DFT results

r²SCAN+rVV10 predicts that a substrate-free film of 3 cation layers cut parallel to (0001) from a wurtzite-type AlN crystal (P63mc) (2×2 supercell, 3 F⁻ adsorbed on the positive surface and as many H⁺ on the negative surface per 33 Å² cell) (remark: not checked against measurements) has a normalised mid-film polar displacement δ/δ_bulk along the bulk displacement direction of 104 %, an in-plane polar displacement of cations relative to anions at the film centre (magnitude) of 0.004 angstrom and a surface-normal component of the polar displacement at mid-thickness (cations vs. anions, toward the positive face) of 0.609 angstrom.
optB88-vdW//r²SCAN+rVV10 predicts that the reaction Cl* + SiMe3(NMe2) → NMe2* + SiMe3Cl (SiMe3(NMe2) = (dimethylamino)trimethylsilane) on monoclinic HfO2(-111) chlorinated to 2.3 Cl/nm² at terminal sites and 6.9 Cl/nm² at bridging sites (1.31 nm² supercell) (remark: not checked against measurements; includes the strain of a crowded layer) has a reaction energy with the products still adsorbed, referenced to the separated reactants of -0.02 eV, an energy of the separated products relative to the separated reactants of 0.48 eV and a desorption energy of the gaseous by-product of 0.50 eV.
r²SCAN ΔSCF predicts that an O atom (of a hydroxyl; neighbours In at 2.22 Å (which has 6 O), In at 2.24 Å (6 O), In at 2.65 Å (6 O); H at 0.974 Å; 0.97 Å from the defect) at interstitial H (charge -1; as a hydroxyl; nearest metals Zn at 2.6 Å, In at 2.7 Å, In at 2.8 Å, Zn at 2.9 Å and In at 3.1 Å) in amorphous In-Zn oxide (In:Zn = 2:1) (remark: a learned potential made the glass; it may ionize in a larger cell; metals trap two of the electrons, and in HSE06 such forms are almost never as stable as charge +1; without the cell's charged background, about 0.2 eV higher per unit of positive charge) has a ΔBE(O 1s) relative to the O mean in the defect-free film of 1.33 eV.
binary-encounter-Bethe (BEB) theory on Hartree-Fock orbitals with an ωB97M-V threshold predicts that gaseous GaH2(OMe) (name: dihydrido(methoxo)gallium) (remark: not checked against measurements) has an electron-impact ionisation rate coefficient for Maxwellian electrons at kT = 2 eV of 2e-16 m³/s, an electron-impact ionisation rate coefficient for Maxwellian electrons at kT = 3 eV of 1.6e-15 m³/s, an electron-impact ionisation rate coefficient for Maxwellian electrons at kT = 5 eV of 1.1e-14 m³/s and an electron-impact ionisation rate coefficient for Maxwellian electrons at kT = 10 eV of 5.6e-14 m³/s.